According to HSE06 + spin-orbit coupling, the In$_{0.125}$Al$_{0.125}$Ga$_{0.75}$As/In$_{0.0625}$Ga$_{0.9375}$As interface on GaAs(001) has an electron barrier from the first layer into the second of -0.0478 eV, a hole barrier from the first layer into the second of -0.0408 eV, a computed first layer's gap of 1.28 eV and a computed second layer's gap of 1.19 eV.
According to r2SCAN+rVV10 with HSE06 band edges, tetragonal Ba$_{2}$OTe(001) deposited on monoclinic TiS$_{3}$(001) has a valence offset (film less substrate) of 0.615 eV and a conduction offset (film less substrate) of 1.94 eV.
At the r2SCAN+rVV10 level, hexagonal Mg(10$\bar{1}$0)/TiO$_{2}$(101) (I4$_{1}$/amd) (remark: this method failed a lab check: work of separation) shows a work of separation of 1.42 J/m².
According to r²SCAN, the AgCdAlTe$_{3}$ (001) surface [#122] has a surface energy of 0.34 J/m².
At the r2SCAN+rVV10 level, perovskite CaSnO$_{3}$(010)/orthorhombic SrHfO$_{3}$(010) shows a work of separation of 3.23 J/m², a shortest distance across of 2.04 Å and an interface dipole of 2.05 eV.
According to r2SCAN+rVV10, tetragonal Hf$_{2}$Si(101)/zinc-blende AlSb(110) (remark: this method failed a lab check: work of separation) has a work of separation of 1.94 J/m².
According to r2SCAN+rVV10 with HSE06 band edges, orthorhombic AuSn$_{4}$(110)/monoclinic HgCdO$_{2}$(100) (remark: this method failed a lab check: a barrier's change between two metals on one substrate) has an electron barrier of -0.0911 eV and a hole barrier of 1.94 eV.
At the r²SCAN level, amorphous SiO2/HfO2 with an oxide layer of 75% Ge and 25% Ho (remark: a learned potential made the glass) shows a threshold shift of -0.146 V, an added thickness of 2.62 Å and an energy per cation from its crystalline oxide of 0.263 eV.
At the r2SCAN+rVV10 with HSE06 band edges level, Pna21 BiInO3(010) on Pm-3m BaSnO3(110), fit 2 shows a valence offset (film less substrate) of 0.877 eV and a conduction offset (film less substrate) of 2.13 eV.
At the r2SCAN+rVV10 level, P4/nmm LaCuOS(001) on I4mm BaSrTi2O6(110) [perovskite (100)] shows a work of separation of 1.67 J/m², a shortest distance across of 1.92 Å and an interface dipole of -0.357 eV.
At the HSE06 + spin-orbit coupling level, the In$_{0.5625}$Al$_{0.25}$Ga$_{0.1875}$As/In$_{0.5625}$Al$_{0.4375}$As interface on InP(001) shows an electron barrier from the first layer into the second of 0.217 eV, a hole barrier from the first layer into the second of 0.0950 eV, a computed first layer's gap of 0.981 eV and a computed second layer's gap of 1.29 eV.
According to r2SCAN+rVV10, cubic LaSb(100)/cubic BaS(100), lattice match 2 (remark: this method failed a lab check: work of separation) has a work of separation of 0.424 J/m².
According to r2SCAN+rVV10, tetragonal Mo$_{2}$B(001)/perovskite YScO$_{3}$(001), lattice match 2 (remark: this method failed a lab check: work of separation) has a work of separation of 2.30 J/m².
At the r2SCAN+rVV10 level, rhombohedral Sb(0001)/tetragonal CaMoO$_{4}$(001) shows a shortest distance across of 3.12 Å and an interface dipole of -0.185 eV.
According to r2SCAN+rVV10, rhombohedral InSe(0001)/rhombohedral NaLuS$_{2}$(0001) has a work of separation of 0.302 J/m², a shortest distance across of 3.16 Å and an interface dipole of 0.899 eV.
At the r2SCAN+rVV10 level, orthorhombic YGe(001)/tetragonal BaTiO$_{3}$(110), lattice match 4 shows a shortest distance across of 2.10 Å and an interface dipole of -0.378 eV.